Computed values

[MACE-MPA-0 (machine-learned potential)] TiNi2Cu (110) in P4/mmm, No. 123, film thickness 4.3 Å: surface energy σ = 1.5 J m⁻²
[r²SCAN] LaPd2Al2 in P4/nmm, No. 129, silver at the palladium position (AgPd) (4-fold site), 1-in-16 replacement: DOS near EF (about ±0.4 eV) = 0.680 states/eV per atom
[r²SCAN] Ta2NbWSi8 in P2/m, No. 10, neutral niobium-on-tantalum antisite defect (NbTa) (site 2 of 2), 24-site supercell, all Δμ = 0 relative to the elemental phases: ΔEf = -0.1 eV
[PBEsol+DMFT] NaTl3Cu4Te2O12 in C2/m, No. 12, indium at the thallium position (InTl) (site 2 of 2), 1-in-6 replacement (remark: not the ground state): max. long-lived d moment (PM state) = 0.901 μB, highest instantaneous on-site magnetic moment of the d electrons = 0.962 μB
[DD-RSH-CAM] Ba4Ti3O10 in Fmm2, No. 42, phosphorus at the oxygen position (PO) (site 2 of 4), 1-in-20 replacement (remark: doubtful: the run may have ended in a false, metastable or unconverged electronic or spin state): calculated largest gap near EF = 1.455 eV, calculated gap between the highest occupied and lowest unoccupied levels = 0.000 eV
[r²SCAN] CaScNi2Al4 (010) in Amm2, No. 38, film thickness 8.0 Å: DOS near EF (about ±0.2 eV) = 0.590 states/eV per atom
[rigid-ion Morse (force field)] ordered Sn0.5Si0.5O2 in I4_1md, No. 109 (remark: doubtful: the cell and its end members may not have kept one structure): ΔH_mix relative to SiO2 (P42/mnm) and SnO2 (P42/mnm) = 109.0 meV atom⁻¹
[r2SCAN+SOC] BaAu in Pnma, No. 62, zinc at the gold position (ZnAu), 1-in-16 replacement (remark: doubtful: it includes the strain energy of another functional's geometry): ΔE_sub = 1.2 eV
[DFT-LDA] Ag3SeF2 (010) in Immm, No. 71, film thickness 7.7 Å (remark: doubtful): work function φ = 5.4 eV
[DFT-LDA] VW (101) in P4/nmm, No. 129, film thickness 8.2 Å (remark: doubtful: it includes the strain energy of another functional's geometry): surface energy σ = 3.5 J m⁻²
[GGA-PBEsol] MoCu5 (110) in P4/mmm, No. 123, film thickness 7.2 Å: calculated E_gap = 0.0 eV
[HSE] CaMg2ZnN in P4/mmm, No. 123: V/N = 18 Å³/atom